Simulation summary

Calculations on KBCl₄ (I4₁/a) with r²SCAN+rVV10 yield a ΔEf of -1.56 eV per atom. Calculations on MnCl3 (C2/c) with r²SCAN+rVV10 yield a largest site-resolved magnetic moment of 3.68 μ_B, a saturation magnetic polarisation Js of 0.55 T and an E(lowest non-FM order) − E(FM) of 10 meV per magnetic atom. Calculations on Pd₄AuBi₂ (C2/m) with r²SCAN+rVV10 yield a maximum plasma frequency over all directions of 4.87 eV and a ħω_p,max − ħω_p,min of 1.46 eV. With r2SCAN, we obtain for YbNiN (P4₂/mmc) a mean atomic volume of 13.9 Å³/atom. Calculations on SrAg₂Br₄ (I4/mmm) with r2SCAN yield a ρ of 5.04 g/cc and an E_compound − E_competing phases of 49 meV per atom. With r²SCAN+rVV10, we obtain for Sr5Cu6ThO12 (P4/mmm) a ΔEf of -2.13 eV per atom. With r²SCAN, of the electrons alone, at long wavelengths, we obtain for CsLuO2 (Ima2) an index of refraction (n) of 1.781 and a refractive index anisotropy (Δn) of 0.022. Calculations on Ba₃N₂H₄ (R-3m) with r²SCAN+rVV10 yield a ρ of 4.58 g/cc, an E_compound − E_competing phases of 52 meV per atom and an E_coh of 3.54 eV per atom.